Simulation summary

crystal & symmetry & case & theory & remark & result \\
\hline
orthorhombic Ru$_3$Al$_5$ & Amm2, #38 & - & MACE-MPA-0 (machine-learned potential) & without LO-TO splitting & highest-frequency Γ mode without LO–TO splitting 381 cm-1 \\
orthorhombic CsKPdCl$_4$ & Pmmm, #47 & (001) biaxial strain, ε = -1.5% & DFT (PBEsol) & without LO-TO splitting & highest-frequency Γ mode without LO–TO splitting 335 cm-1 \\
La3Fe6Si2Ge & C2/m & - & DFT (r2SCAN) & - & mass density 6.386 g/cm³; ⟨d$_{NN}$⟩ 2.513 Å; a 7.168 Å; b-axis length 12.42 Å; lattice parameter c 5.674 Å; β (conventional cell) 114.9 ° \\
hexagonal TiCuAl & P6$_3$/mmc, #194 & - & vdW-DF3-opt1 & - & mean density of states in a window of roughly ±0.2 eV centred on E$_F$ 0.941 states/eV per atom \\
tetragonal Cu$_2$InBSe$_4$ & I$\bar{4}$, #82 & - & WC & - & directionally averaged hole effective mass (harmonic mean) 0.186 mₑ \\
RuRh2Al3 & P4/mmm & - & DFT (r2SCAN) & - & a 2.981 Å; lattice parameter c 8.917 Å; mass density 8.127 g/cm³; ⟨d$_{NN}$⟩ 2.561 Å \\
rhombohedral Cs$_2$AuF & R$\bar{3}$m, #166 & - & hybrid DFT (HSE06) & - & B$_0$ 13 GPa \\
monoclinic CsRbCdZn$_2$O$_4$ & Cm, #8 & - & hybrid DFT (HSE06) & - & average distance from Rb to its 14 nearest neighbors 3.282 Å; average distance from Cs to its 14 nearest neighbors 3.308 Å \\
monoclinic AuSbO$_4$ & C2/c, #15 & - & PET-OMAD-S (machine-learned potential) & - & G$_{VRH}$ 26.19 GPa; Young's modulus E in the Hill approximation 65.67 GPa; ν$_H$ 0.254; polycrystalline P-wave velocity 3.522 km/s; transverse sound velocity v$_t$ of the polycrystalline aggregate 2.023 km/s; Debye temperature from elastic wave velocities 262.5 K \\
tetragonal Ca$_2$CuO$_4$ & I4/mmm, #139 & lattice fixed to that of Sr$_2$CuO$_4$ & hybrid DFT (HSE06) & - & theoretical band gap E$_g$ 0.00 eV \\
orthorhombic ordered InP$_{0.75}$Sb$_{0.25}$ & Pmm2, #25 & - & DFT (r2SCAN) & - & mass density 5.019 g/cm³; ⟨d$_{NN}$⟩ 2.594 Å; a 4.292 Å; b-axis length 8.594 Å; lattice parameter c 6.045 Å; mean P-site bond distance (CN = 4) 2.579 Å \\
BaMg5P4 & P-3m1 & - & DFT (r2SCAN) & - & conduction-band effective mass 0.45 mₑ \\